{"formula": "a-InGaZnO4 (cooling rate 3 K/ps)", "case": "Zn atom (bonded to 4 O and 1 H; to 4 O without the defect; 2.12 Å from the defect) at interstitial H (charge -1; as H on metal; nearest metals In at 1.8 Å, Zn at 1.9 Å, Zn at 2.1 Å, Zn at 2.3 Å and In at 3.2 Å)", "xc": "DFT-r2SCAN", "remark": "such values missed their lab check; a learned potential made the glass; usually not the lowest form at this charge; includes a lasting rearrangement of the glass", "⁶⁷Zn NMR quadrupolar coupling parameter C_Q [MHz]": 20.9, "quadrupolar asymmetry": 0.57}
{"formula": "SiH4 adsorbed on the Si-terminated (112) surface of tetragonal MoSi2", "xc": "RPBE//rev-vdW-DF2", "remark": "the same calculation in rev-vdW-DF2 missed its lab check", "chemisorption or physisorption energy (negative if bound) [eV]": 0.10}
{"formula": "pristine GaAs (110) facet", "case": "surface Ga atom (bonded to 3 As, and to O of the adsorbate; 0.5 Å below the adsorbate-free surface's top heavy atom) beside intact adsorbed acetic acid, adsorbate coverage of 0.74 per nm²", "xc": "HSE06 ΔSCF on r2SCAN+rVV10 geometries", "remark": "its lab check passed, but had no case like this", "XPS chemical shift of Ga 2p3/2 from the substrate component [eV]": 0.20}
{"formula": "isolated system of one neutral chromium atom and one neutral osmium atom", "case": "head-on impact, CM-frame energies, lowest electronic state obtained", "xc": "scalar-relativistic LDA", "remark": "not checked against measurements; lacks spin-orbit coupling, which matters here", "distance of closest approach r_0 at E = 1 eV [Å]": 1.515, "distance of closest approach r_0 at E = 3 eV [Å]": 1.475, "distance of closest approach r_0 at E = 10 eV [Å]": 1.379, "distance of closest approach r_0 at E = 30 eV [Å]": 1.241, "distance of closest approach r_0 at E = 100 eV [Å]": 1.040}
{"formula": "Hf(OtBu)4 adsorbed on bare TiN(100)", "case": "non-dissociative adsorption, θ = 0.56 nm⁻²", "xc": "r2SCAN+rVV10", "deformation energy of the substrate [eV]": 0.93, "adsorbate distortion energy [eV]": 4.03, "adsorbate-surface interaction energy E_int at the adsorbed geometry [eV]": -8.64, "ΔE_c,nl on adsorption (nonlocal dispersion term) [eV]": -1.87}
{"formula": "SbBr3 adsorbate on the (101) surface of α-cristobalite SiO2 with a single silanol coverage of 4.9 per nm²", "case": "non-dissociative adsorption, θ = 0.61 nm⁻²", "xc": "rev-vdW-DF2//r2SCAN+rVV10", "remark": "the same calculation in r2SCAN+rVV10 missed its lab check", "E_slab+ads − E_slab − E_ads,free [eV]": -0.62}
{"formula": "hydroxylated monoclinic HfO2(-111), with 2.3 terminal OH and 2.3 bridging OH per nm²", "case": "surface Hf atom (bonded to 6 O, and to C of the adsorbate; 1.9 Å below the adsorbate-free surface's top heavy atom) beside intact adsorbed CO, coverage 0.76 per nm²", "xc": "PBEsol ΔSCF on r2SCAN+rVV10 geometries", "remark": "its lab check passed, but had no case like this; its calibration, in a metal, may not carry over; less sure for a transition metal in a compound", "Hf 4f7/2 core ionization energy (relative to the vacuum level of the surface with no adsorbate, calibrated using one experimental peak) [eV]": 20.83}
{"formula": "exchange reaction Ga(CH3)3(g) + SiH(CH3)3(g) → GaH(CH3)2(g) + Si(CH3)4(g)", "xc": "ωB97X-D3(BJ)", "entropy of activation at 298 K and 1 bar (singlet pathway, from separated reactants) [J/(mol K)]": -189.4, "ZPE contribution to ΔH‡ relative to the separated reactants on the singlet surface [kJ mol⁻¹]": 9.9}